ordered Sr₂Al₀.₅Ga₂.₅ (Amm2, #38) was studied in r2SCAN meta-GGA, where its formation enthalpy equals -0.5 eV per atom.
Within DFT-LDA, ZnRh₂Mo (110) (P4/mmm, #123) (3.9 Å thick film) (remark: doubtful: it includes the strain energy of another functional's geometry) is found to have a surface energy of 2.7 J m-2.
Within PET-OMAD-S (machine-learned potential), Ga₂MoTi₃ (Cmmm, #65) is found to have a formation enthalpy of -0.4 eV per atom.
Cu substituting for Ni (11-fold site) in MnNi5P (P4/mmm) (1 in 20) was studied in BEEF-vdW, where its D(E) averaged from about 0.4 eV below to about 0.4 eV above EF equals 0.552 states/eV per atom, its spin polarization near the Fermi level equals 27.23 %, its total magnetic moment per cell equals 17.86 Bohr magnetons and its maximum atom-resolved spin moment equals 3.527 Bohr magnetons.
Within MS1, NiZr₄Ge (I422, #97) is found to have a D(E) averaged from about 0.2 eV below to about 0.2 eV above EF of 1.141 states/eV per atom.
Within HSE06 hybrid DFT, Zr₆C₅ (110) (C2/m, #12) (9.5 Å thick film) is found to have a workfunction of 2.5 eV.
A silicon-for-arsenic substitution in Mg₄CsP₂As (P4/mmm, #123) (sublattice concentration 1/4) was studied in r2SCAN meta-GGA, where its lattice constant a equals 4.408 angstrom, its length of lattice vector c equals 10.66 angstrom, its mean dopant–neighbour distance over the 8 closest atoms equals 2.748 angstrom and its lattice volume change on a per-atom basis equals 0.018 %.
Within PBEsol+DMFT, an aluminum-for-boron substitution in AlB2-type vanadium diboride (P6/mmm, #191) (sublattice concentration 1/16) is found to have a largest long-lived d-shell local moment in the paramagnetic state of 0.149 Bohr magnetons and a largest instantaneous d-shell magnetic moment of 1.776 Bohr magnetons.